First-principles data

Q: What does HSE06-D3(BJ)//r²SCAN+rVV10 with a ωB97M-V cluster correction give for the reaction AlMe3 → AlMe2* + Me* (dissociative adsorption) on clean, OH-free siloxane surface of α-quartz SiO₂(0001) (periodic cell with a 1.44 nm² cross section) (remark: r2SCAN+rVV10 missed its lab check on barriers; may be largely strain)?
A: The E(TS) − E(adsorbed reactants) is 2.15 eV, the transition-state energy relative to the separated reactants is 1.50 eV and the overall barrier Eb (biggest climb from any state to a downstream state in the energy diagram) is 2.15 eV.